Simulation summary

According to PBE+D3(BJ), PbSi<sub>2</sub>N<sub>4</sub> (space group Cc, monoclinic) (remark: doubtful: it includes the strain energy of another functional's geometry) has an enthalpy of formation of -0.23 eV/atom.
According to DFT (PBE), MgY<sub>2</sub>Ge<sub>2</sub> (space group P4/mbm, tetragonal) has an enthalpy of formation of -0.80 eV/atom.